With DFT-LDA, we obtain for Sn2GeSi5 [No. 35] a computed band gap of 0.24 eV.